DFT results

PBEsol ΔSCF on HSE06 geometries predicts that an O atom (bonded to 3 Al at 1.73 to 1.94 Å; 2.1 Å from the defect's centre; 2.4 Å into the amorphous Al2O3 from the interface) at an O vacancy (charge +2; 1.9 Å into the amorphous Al2O3 from the interface) in a stack of amorphous Al2O3 on bixbyite In2O3(001) (remark: atoms' shifts narrowly missed their lab check; one small model of the interface; includes a wider rearrangement of the stack) has a core-level O 1s binding-energy shift (relative to the same atom without the defect) of 0.47 eV, an initial-state part of the O 1s shift (relative to the same atom without the defect) of 0.59 eV and a final-state (screening) part of the O 1s shift (relative to the same atom without the defect) of -0.12 eV.

HSE06 hybrid DFT gives a pair made of a Ga-on-Al substitution and an O self-interstitial in corundum (Al2O3) (spin-1/2 center with charge +1 and roughly C1 symmetry) a net spin on all the Al atoms of 0.00 electrons, a net spin on all the Ga atoms of 0.00 electrons and a net spin on all the O atoms of 1.00 electrons.

r2SCAN meta-GGA predicts that Au(i) diffusion in ZrSiO4 in I4_1/amd (path: the lowest for long-range travel along one line, charge -1) (remark: a rival form or path lies close; not checked against measurements) has a migration volume (positive if pressure raises the barrier) of 1.8 Å³, a slope of the migration barrier with tensile biaxial strain in the (001) plane of -88 meV/%, a slope of the migration barrier with tensile strain under uniaxial stress along [100] (minimum over orientations) of -95 meV/% and a slope of the migration barrier with tensile strain under uniaxial stress along [100] (maximum over orientations) of 10 meV/%.

r²SCAN-D4/SMD//B3LYP-D4 gives the cleavage of the Si–C bond in SiF3-CH2CH2SiH3 (model cluster for SiC or SiCO) by aqueous HF2⁻ (3 additional explicit water molecules, 1 M etchant, associative mechanism) (remark: this method missed its lab check; the change with temperature is unreliable; B3LYP-D4 and ωB97M-V disagree, so the saddle may be misplaced) a log10 of the Eyring rate per bond in s⁻¹ (80 °C, 1 mol/L of etchant) of -2.2.